Calculations on layered hexagonal AlN co-doped with 16.7 cat% Mg and 16.7 cat% Si, held flat (film constrained in plane to the (0001) net of the wurtzite phase, equibiaxial strain +3%, alloy modeled by one Al₃₂Mg₈Si₈N₄₈ SQS) with LDA (remark: the same calculation in HSE06 missed its lab check) yield a calculated band gap (counting any defect levels) of 2.89 eV.
With r²SCAN on HSE06 geometries, we obtain for the S-S pair (S_C–S_C) in diamond (C) (charge +1, spin 1/2, about C2h symmetry, nucleus: C with 3 C at 1.47 to 1.55 Å and 1 S at 1.67 Å, 1.67 Å from the atom with the most spin, mean of 2 alike) a net spin on the atom (in its Voronoi cell) of 0.004 electrons.